## Co9S8 (Fm-3m), -3% uniaxial strain along [001], other dimensions held
LAK results
density of states within about 0.4 eV of the Fermi level: 0.405 states/eV per atom